DFT results

## WP (space group Fm-3m), at 2.5 GPa
LDA (VWN) results
remark: doubtful: it includes the strain energy of another functional's geometry
enthalpy difference with respect to the WC-type structure: 845.6 meV per atom